DFT results

| Compound | Case | Theory | Remark | Thermochemical threshold energy at 0 K [eV] |
|---|---|---|---|---|
| gas-phase dissociative electron attachment e⁻ + ZrF4(NCMe) → ZrF3(NCMe) + F⁻ | NCMe: acetonitrile | PBE0-D3(BJ)//ωB97X-D3(BJ) | not checked against measurements | 3.33 |
| electron-attachment-induced cleavage of vapor-phase NI<sub>2</sub> into neutral NI and the atomic iodine anion | - | CCSD(T)//ωB97X-D3(BJ) | not checked against measurements | -1.69 |
| gas-phase dissociative electron attachment e⁻ + iPr-fmd → (CH3)2CHNCNCH(CH3)2 + H⁻ | parent molecule: the neutral radical of the N,N'-diisopropylformamidinato ligand | B2GP-PLYP-D3(BJ)//ωB97X-D3(BJ) | not checked against measurements | 0.71 |
| electron ionization of gaseous OsBr with loss of a neutral bromine atom to leave Os⁺ + 2e⁻ | - | r2SCAN-D4//ωB97X-D3(BJ) | not checked against measurements; includes a large, rough spin-orbit shift | 11.64 |
| the gas-phase dissociative electron attachment e⁻ + AcOnBu → CH3CH2CH2CH2O⁻ + CH3CO | parent molecule: butyl acetate | PBE0-D3(BJ)//ωB97X-D3(BJ) | not checked against measurements | 2.53 |
| gas-phase ion-pair formation e⁻ + AlH2(nPr) → AlH(nPr)⁺ + H⁻ + e⁻ | - | ωB97M-V//ωB97X-D3(BJ) | not checked against measurements | 8.97 |
| the gas-phase dissociative ionization e⁻ + NbMe4 → NbMe3⁺ + CH3 + 2 e⁻ | - | B2GP-PLYP-D3(BJ)//ωB97X-D3(BJ) | not checked against measurements | 9.21 |
| CH⁻ formation by electron attachment to gas-phase CHI with loss of a neutral iodine atom | - | PBE0-D3(BJ)//ωB97X-D3(BJ) | not checked against measurements; a ground state's spin is unsure | 1.42 |
| dissociative (e, 2e) ionization of an isolated GeH<sub>2</sub>(PH<sub>3</sub>) molecule into free PH<sub>3</sub> and the loosely bound complex GeH<sub>2</sub>⁺ | - | ωB97M-V//ωB97X-D3(BJ) | not checked against measurements | 9.49 |
| gas-phase ion-pair formation e⁻ + SiMe2(iPr) → SiMe(iPr)⁺ + CH3⁻ + e⁻ | - | CCSD(T)//ωB97X-D3(BJ) | not checked against measurements | 10.24 |
| the gas-phase ion-pair formation e⁻ + InMe2(NiPr2) → InMe2⁻ + NiPr2⁺ (rearranged) + e⁻ | - | PBE0-D3(BJ)//ωB97X-D3(BJ) | not checked against measurements | 6.51 |
| the gas-phase dissociative electron attachment e⁻ + Ru(CO)3(tBu-dad) → Ru(CO)2(tBu-dad)⁻ + CO | tBu-dad: 1,4-di-tert-butyl-1,4-diazabutadiene | r2SCAN-D4//ωB97X-D3(BJ) | not checked against measurements | -0.02 |
| gas-phase dissociative ionization e⁻ + PHEt → PH + C2H5⁺ + 2 e⁻ | - | B2GP-PLYP-D3(BJ)//ωB97X-D3(BJ) | not checked against measurements | 10.77 |
| gas-phase ion-pair formation e⁻ + MoOCl(OiPr) → MoOCl⁻ + OiPr⁺ (rearranged) + e⁻ | - | ωB97M-V//ωB97X-D3(BJ) | not checked against measurements; a ground state's spin is unsure | 8.22 |
| electron-induced cleavage of a free WOCl<sub>4</sub>(C<sub>2</sub>H<sub>4</sub>) molecule into neutral WOCl<sub>4</sub>, the C<sub>2</sub>H<sub>4</sub>⁺ fragment ion and 2 outgoing electrons | - | B2GP-PLYP-D3(BJ)//ωB97X-D3(BJ) | not checked against measurements | 10.61 |
| the gas-phase dissociative ionization e⁻ + Hdmap → CH3CH(CH2)OH⁺ (rearranged) + NMe2 + 2 e⁻ | parent molecule: 1-dimethylamino-2-propanol | B2GP-PLYP-D3(BJ)//ωB97X-D3(BJ) | this method's mean absolute error is over its lab check's limit | 9.10 |
| NiO⁻ formation by electron attachment to gas-phase NiOF with loss of a neutral fluorine atom | - | CCSD(T)//ωB97X-D3(BJ) | not checked against measurements; some of this molecule's thresholds have a large triples correction; a ground state's spin is unsure | 3.14 |
| electron-attachment-induced cleavage of vapor-phase HfCl<sub>2</sub>Br<sub>2</sub> into neutral HfClBr<sub>2</sub> and the atomic chlorine anion | - | PBE0-D3(BJ)//ωB97X-D3(BJ) | not checked against measurements | 1.66 |
| dissociative electron ionisation of an isolated NbBr<sub>5</sub> molecule into NbBr<sub>4</sub>⁺, atomic bromine and 2 outgoing electrons | - | ωB97M-V//ωB97X-D3(BJ) | not checked against measurements | 9.56 |
| the gas-phase dissociative ionization e⁻ + MoCl5(NCO) → MoCl5⁺ + NCO + 2 e⁻ | - | r2SCAN-D4//ωB97X-D3(BJ) | not checked against measurements | 10.84 |
| the gas-phase dissociative electron attachment e⁻ + SnFBr2 → SnBr2 + F⁻ | - | PBE0-D3(BJ)//ωB97X-D3(BJ) | not checked against measurements | -0.28 |
| the gas-phase dissociative ionization e⁻ + ZnH(NiPr2) → ZnH⁺ + NiPr2 + 2 e⁻ | - | B2GP-PLYP-D3(BJ)//ωB97X-D3(BJ) | not checked against measurements | 11.03 |
| the gas-phase dissociative electron attachment e⁻ + PMe2(SMe) → PMe2⁻ + SMe | - | B2GP-PLYP-D3(BJ)//ωB97X-D3(BJ) | not checked against measurements | 2.28 |
| gas-phase dissociative ionization e⁻ + AlMe2(StBu) → AlMe(StBu)⁺ + CH3 + 2 e⁻ | - | B2GP-PLYP-D3(BJ)//ωB97X-D3(BJ) | not checked against measurements | 9.41 |
| gas-phase ion-pair formation e⁻ + SbMe2 → SbMe⁺ + CH3⁻ + e⁻ | - | B2GP-PLYP-D3(BJ)//ωB97X-D3(BJ) | not checked against measurements | 10.16 |
| dissociative electron ionisation of an isolated NiFCl molecule into NiF⁺, atomic chlorine and 2 outgoing electrons | - | ωB97M-V//ωB97X-D3(BJ) | not checked against measurements | 13.35 |
| the gas-phase dissociative electron attachment e⁻ + BMe2F → BMeF + CH3⁻ | - | B2GP-PLYP-D3(BJ)//ωB97X-D3(BJ) | not checked against measurements | 4.48 |
| Ru(CO)<sub>3</sub> + Br⁺ + 2e⁻ channel in the electron ionization of gas-phase RuBr(CO)<sub>3</sub> | - | r2SCAN-D4//ωB97X-D3(BJ) | not checked against measurements | 14.84 |
| gas-phase ion-pair formation e⁻ + CpH → Cp⁺ + H⁻ + e⁻ | parent molecule: cyclopentadiene | CCSD(T)//ωB97X-D3(BJ) | not checked against measurements | 11.16 |
| gas-phase dissociative ionization e⁻ + Ti(OMe) → Ti + OCH3⁺ (rearranged) + 2 e⁻ | - | B2GP-PLYP-D3(BJ)//ωB97X-D3(BJ) | not checked against measurements; a ground state's spin is unsure | 11.02 |
| NCC⁻ formation by electron attachment to gas-phase C<sub>2</sub>N<sub>2</sub> with loss of a neutral nitrogen atom | parent molecule: cyanogen | PBE0-D3(BJ)//ωB97X-D3(BJ) | not checked against measurements | 5.64 |
| gas-phase dissociative electron attachment e⁻ + MgEtCl → MgCl + C2H5⁻ | - | ωB97M-V//ωB97X-D3(BJ) | not checked against measurements | 2.73 |